Computed values

According to DFT-r2SCAN, orthorhombic Ga2RhSr (Pnma, No. 62) has a field gradient Vzz (Sr) of 5.41 ×10²¹ V/m², a field gradient's asymmetry (Sr) of 0.82, a quadrupole coupling size (Sr) of 39.9 MHz, a highest NQR line (Sr) of 6.27 MHz, a field gradient Vzz (Rh) of -4.12 ×10²¹ V/m² and a field gradient's asymmetry (Rh) of 0.60.
According to DFT-r2SCAN, orthorhombic FeVSc (Imma, No. 74) has a states at the Fermi level per eV per atom of its element (Sc 3d) of 0.40, a states at the Fermi level per eV per atom of its element (V 3d) of 0.54 and a states at the Fermi level per eV per atom of its element (Fe 3d) of 0.36.
According to r2SCAN+U, triclinic FeSnB2O6 (P-1, No. 2) has an electrons per atom (filled shells, Fe 3d) of 6.2, a band centre from the valence band top (filled shells, Fe 3d) of -3.22 eV, an electrons per atom (filled shells, Sn 5s) of 0.7, a band centre from the valence band top (filled shells, Sn 5s) of -9.03 eV, an electrons per atom (filled shells, Sn 5p) of 0.9 and a band centre from the valence band top (filled shells, Sn 5p) of -6.62 eV.
According to DFT-r2SCAN, Ta2V3Al (R-3m) has a plasma frequency of 3.89 eV, a rms Fermi velocity of 3.09 ×10⁵ m/s, a resistivity times mean free path of 10.5 ×10⁻¹⁶ Ω m², a lowest plasma frequency of 3.86 eV, a highest plasma frequency of 3.90 eV and a resistivity times mean free path along best axis of 10.2 ×10⁻¹⁶ Ω m².
According to DFT-r2SCAN, orthorhombic VRhCuS4 (Imma, No. 74) has an electrons per atom (filled shells, S 3p) of 4.6 and a band centre from the Fermi level (filled shells, S 3p) of -3.77 eV.
According to DFT-r2SCAN, Cr2AsP (Pmmn) has a field gradient Vzz (Cr) of -2.31 ×10²¹ V/m², a field gradient's asymmetry (Cr) of 0.48, a quadrupole coupling size (Cr) of 8.38 MHz, a highest NQR line (Cr) of 4.35 MHz, a field gradient Vzz (As) of 2.19 ×10²¹ V/m² and a field gradient's asymmetry (As) of 0.08.
At the r2SCAN+rVV10 shifted to the HSE06 gap level, rhombohedral LaBr2F (R3m, No. 160) shows a refractive index at long wavelengths of 1.87, an electronic permittivity of 3.51, a refractive index at 589 nm of 1.91, a birefringence at long wavelengths of 0.005, a birefringence at 589 nm of 0.004 and a Abbe number of 32.
According to r2SCAN shifted to the HSE06 gap, trigonal AgCs3Te2O8 (P-3m1, No. 164) has an onset of direct absorption at 1 per μm of 3.66 eV, a calculated onset above band gap of 0.34 eV, an onset of direct absorption at 10 per μm of 4.47 eV, a direct absorption at 589 nm of 0.00 per μm and an efficiency of an ideal solar cell 0.5 μm thick by direct absorption of 0.8 %.